DFT results

We ran ωB97M-V/SMD//B3LYP-D4 with no outer waters on the neutral complex [Te(C3H3O4)(OH)3] in water (seesaw, singlet, ligand bound by 1 carboxyl O, protonated at carboxyl O; ligand, in any protonation state: malonate) and found that its intrinsic atomic orbital partial charge on tellurium is 2.13 e, its q_IAO(mal) is -0.71 e, its mean IAO fragment charge per hydroxido ligand is -0.48 e and its net atomic charge of the most positive H from IAO population analysis is 0.419 e.